Calculated properties

Formula	Space group	Method	Calculated band gap [eV]
CaSr3F8	I4/mmm, No. 139	HSE12s	9.64